First-principles data

Formula; Space group; Case; Theory; Result
zinc-blende GaAs; No. 216; F in an interstitial position (F_i), charge -1; HSE06 hybrid DFT; "fluorine–gallium distance for the 4 closest gallium neighbors 2.32 Å; radial force constant k_r between F and each of its 4 nearest Ga neighbours -1.0 eV/Å²; fluorine–arsenic distance for the 6 closest arsenic neighbors 2.90 Å; radial force constant k_r between F and each of its 6 nearest As neighbours 1.8 eV/Å²"
beta-Ga2O3; -; F in an interstitial position (F_i), charge -1; HSE06 hybrid DFT; "fluorine–gallium distance for the 2 closest gallium neighbors 1.94 Å; radial force constant k_r between F and each of its 2 nearest Ga neighbours 5.9 eV/Å²; shortest F–O interatomic distance 2.26 Å; bond-stretching force constant k between F and its nearest O neighbor 6.8 eV/Å²; d(F–O) for the 2nd–3rd nearest O atoms 2.34 Å; bond-stretching force constant between fluorine and each of its 2nd to 3rd closest oxygen atoms 6.2 eV/Å²"
ZnInGaO4; R3m; interstitial F, ordered model, charge -1; r2SCAN meta-GGA; "fluorine–gallium distance for the 3 closest gallium neighbors 1.95 Å; radial force constant k_r between F and each of its 3 nearest Ga neighbours 6.1 eV/Å²; fluorine–oxygen distance for the 3 closest oxygen neighbors 2.24 Å; radial force constant k_r between F and each of its 3 nearest O neighbours 8.3 eV/Å²; distance from F to each of its 4th through 6th closest O neighbors 2.44 Å; k_stretch(F–O) for the 4th–6th nearest O 4.0 eV/Å²"